Calculated properties

[HSE06+D3(BJ)] zinc-blende CuCl (F-43m), (110) surface, 9.6 Å film: ionization potential = 6.5 eV